At the DFT (r2SCAN) level, the magnesium copper germanide MgCu₆Ge₂ [P4/mmm, #123] shows a magnitude of CQ(Ge) of 17.9 MHz and a highest zero-field quadrupole resonance frequency of the Ge nuclei of 2.99 MHz.
According to DFT (r2SCAN), IrGaAl intermetallic [Pnma, #62] has a magnitude of CQ(Al) of 6.25 MHz and a highest zero-field quadrupole resonance frequency of the Al nuclei of 1.84 MHz.
At the r2SCAN+rVV10 level, NH₄Al(CO₃)(OH)₂ [Pnma, #62] shows a magnitude of CQ(Al) of 2.04 MHz, a highest zero-field quadrupole resonance frequency of the Al nuclei of 0.611 MHz, an EFG tensor eigenvalue Vzz for C of 2.82 ×10²¹ V/m² and an electric field gradient asymmetry η at the carbon nucleus of 0.37.
At the r2SCAN+rVV10 level, ReH₂Br₆ [P2₁/c, #14] shows a magnitude of CQ(H) of 0.032 MHz and a highest zero-field quadrupole resonance frequency of the H nuclei of 0.024 MHz.
According to DFT (r2SCAN), the chromium nitride Cr₂N [I4₁/amd, #141] has a magnitude of CQ(N) of 0.502 MHz and a highest zero-field quadrupole resonance frequency of the N nuclei of 0.377 MHz.
At the DFT (r2SCAN) level, SrBi2IrO6 [P21/c] shows a magnitude of CQ(Bi) of 398 MHz and a highest zero-field quadrupole resonance frequency of the Bi nuclei of 62.3 MHz.
At the DFT (r2SCAN) level, Sr2Au6ZnAl [C2/m] shows a magnitude of CQ(Zn) of 17.8 MHz, a highest zero-field quadrupole resonance frequency of the Zn nuclei of 5.34 MHz, an EFG tensor eigenvalue Vzz for Al of -2.08 ×10²¹ V/m², an electric field gradient asymmetry η at the aluminum nucleus of 0.26, a magnitude of CQ(Al) of 7.37 MHz and a highest zero-field quadrupole resonance frequency of the Al nuclei of 2.18 MHz.
According to DFT (r2SCAN), ThCr2Si2-type Co₂LaSi₂ [I4/mmm, #139] has a magnitude of CQ(Co) of 33.2 MHz, a highest zero-field quadrupole resonance frequency of the Co nuclei of 6.96 MHz, an EFG tensor eigenvalue Vzz for Si of 3.51 ×10²¹ V/m² and an electric field gradient asymmetry η at the silicon nucleus of 0.12.
According to DFT (r2SCAN), Ba₃SrMg intermetallic [Pm3̄m, #221] has a magnitude of CQ(Mg) of 4.46 MHz and a highest zero-field quadrupole resonance frequency of the Mg nuclei of 1.33 MHz.
At the DFT (r2SCAN) level, EuAuIn₂ intermetallic [Cmcm, #63] shows a magnitude of CQ(In) of 107 MHz and a highest zero-field quadrupole resonance frequency of the In nuclei of 17.3 MHz.
At the r2SCAN+U+rVV10 level, the rubidium lithium cobalt chloride RbLiCoCl₄ [P2₁/m, #11] shows a magnitude of CQ(Li) of 0.015 MHz, a highest zero-field quadrupole resonance frequency of the Li nuclei of 0.009 MHz, an EFG tensor eigenvalue Vzz for Co of 1.16 ×10²¹ V/m², an electric field gradient asymmetry η at the cobalt nucleus of 0.79, a magnitude of CQ(Co) of 11.8 MHz and a highest zero-field quadrupole resonance frequency of the Co nuclei of 2.36 MHz.
According to DFT (r2SCAN), Ti₅MnGa₂ intermetallic [I4/mmm, #139] has a magnitude of CQ(Ga) of 12.0 MHz and a highest zero-field quadrupole resonance frequency of the Ga nuclei of 5.98 MHz.